rev-vdW-DF2 run on Hf3ZrC4 (Pm-3m) (remark: doubtful: it includes the strain energy of another functional's geometry) finished: energy relative to the composition-weighted average of ZrC and HfC in their Fm-3m forms = 5.172 meV per atom